DFT results

| compound | symmetry | method | remark | result |
|---|---|---|---|---|
| Pd2RuCoGe2 | No. 187 | GGA-PBEsol | doubtful | maximum site-projected spin moment 0.270 μ_B |
| CaMn2Al2O7 | No. 15 | PBE+U | - | net magnetic moment μ 0.67 μB per atom |